Formula; Space group; Case; Method; Result
CaMn2PAs; P3m1; (11-20) surface, 3.7 Å film; DFT-LDA; "density of states within about 0.2 eV of the Fermi level 0.682 states/eV per atom; spin polarisation near the Fermi level 3.67 %; largest spin moment on one atom 2.607 μB"
InGa2P3; No. 4; -; DFT (PBEsol); "theoretical widest gap near the Fermi level 1.081 eV; theoretical gap between filled and empty levels 1.081 eV"